First-principles data

- monoclinic HfO2 (P21/c), interstitial W, charge +3, spin 1/2, about C1 symmetry, nucleus: O with 3 Hf at 2.12 to 2.40 Å and 1 W at 2.13 Å, 2.13 Å from the atom with the most spin: r2SCAN on HSE06 geometries (remark: in a test radical the isotropic part was over 25% off the all-electron value) a_iso(¹⁷O) -4.33 MHz, anisotropic ¹⁷O hyperfine coupling constant b (A∥ = a + 2b) -4.04 MHz